single Ti adatom on the Rh(111) surface; DFT-PBEsol; d<sub>TS</sub>(ad–Rh), shortest, lowest-barrier hop 2.20 Å; adatom z coordinate at the saddle point of the easiest hop, with the clean surface's topmost atom at z = 0 1.71 Å; Bader charge at the transition state of the lowest-barrier hop 1.14 e; absolute Hirshfeld spin moment of the adatom at the saddle point of the easiest hop 0.00 μ_B